First-principles data

HSE predicts that the (11-20) surface of Mg2Cd2S3Te (space group P3m1) (4.2 Å film) has a surface energy γ of 0.29 J m-2.
DFT-LDA gives an antimony substitutional on silicon (site 1 of 6) in PdNi<sub>2</sub>Si<sub>3</sub> (space group P4mm, No. 99) (1 out of 24) (remark: doubtful: it includes the strain energy of another functional's geometry) an energy of substitution of 2.04 eV.
PET-OMat-S (machine-learned potential) gives a neutral Te vacancy (8-fold site) in K6MnTe4 (space group P63mc) (44-atom cell, from the pure elements) a ΔE<sub>f</sub> of 3.20 eV.
r²SCAN gives a (10-10)-oriented surface of Ti<sub>5</sub>V<sub>7</sub> (space group P-3m1, No. 164) (12.9 Å thick) a near-Fermi-level density of states (DOS, window half-width ≈ 0.2 eV) of 1.559 states/eV per atom.
HSE gives Cu2SeTe (space group I-42d) a near-Fermi-level density of states (DOS, window half-width ≈ 0.4 eV) of 0.576 states/eV per atom.
GGA-PBEsol gives a (001)-oriented surface of Hf<sub>6</sub>Fe<sub>5</sub>Co (space group Immm, No. 71) (6.6 Å thick) an avg. NN distance r<sub>NN</sub> of 2.620 angstrom, a height difference between the highest and lowest nuclei in the film of 4.450 angstrom and a closest atom–atom distance of 2.549 angstrom.
GGA-PBEsol predicts that Ga<sub>4</sub>AlAs<sub>5</sub> (space group Cm, No. 8) has a wavenumber of the lowest-lying optical phonon at the Brillouin zone centre (negative if imaginary) of 66.64 cm^-1.
HISS gives a gold substitutional on copper in CaCu<sub>2</sub>O<sub>3</sub> (space group Pmmn, No. 59) (1 out of 16) (remark: doubtful: the cell isn't fully relaxed) a near-Fermi-level density of states (DOS, window half-width ≈ 0.4 eV) of 0.099 states/eV per atom.